crystal, case, functional, remark, O 1s XPS binding energy shift (initial-state approximation) referenced to the mean of all O sites in the defect-free film [eV], "initial-state contribution to the O 1s binding energy shift, referenced to the same atom with no defect present [eV]"
amorphous In-Ga-Zn oxide (In:Ga:Zn = 1:1:2), "O atom (bonded to 1 Ga and 3 Zn; 3.68 Å from the defect) at an O vacancy holding two H (charge 0; as two H on metals; the missing O was bonded to 1 In, 1 Ga and 2 Zn; nearest metals In at 1.9 Å, Zn at 2.4 Å, Zn at 2.4 Å, Ga at 2.7 Å and Zn at 3.4 Å)", r2SCAN, not checked against measurements; a learned potential made the glass; includes a lasting rearrangement of the glass; with the core hole its sign may differ, -0.16, 0.01